Compound & Symmetry & Method & HSE06-D4 adsorption energy of HCOO [eV] \\
\hline
SrAgSn3 (112) surface & I4mm & the study of adsorption in HSE06+D4 (starting from r2SCAN+rVV10's structures) & -1.98 \\